DFT results

| Crystal | Symmetry | Case | Theory | Result |
|---|---|---|---|---|
| Ta2Pd | I4/mcm | - | optB86b-vdW | electronic density of states near the Fermi level (within about 0.2 eV) 0.981 states/eV per atom |
| Li5PO | P4/mmm | - | DFT-HSE06 | calculated band gap Eg 1.27 eV |
| L21 ZrPd2Al | - | +2% biaxial strain in the (001) plane | PBEsol+SOC | electronic density of states near the Fermi level (within about 0.2 eV) 0.691 states/eV per atom; average Fermi velocity 3.832 10⁵ m/s |
| InAlS3 | R3m | +0.75% biaxial strain in the (0001) plane | PET-OMat-S+D3(BJ) (machine-learned potential) | energy difference ΔE with respect to the unstrained lattice 0.843 meV per atom; direction-averaged in-plane stress σip (positive for tension) 0.869 GPa |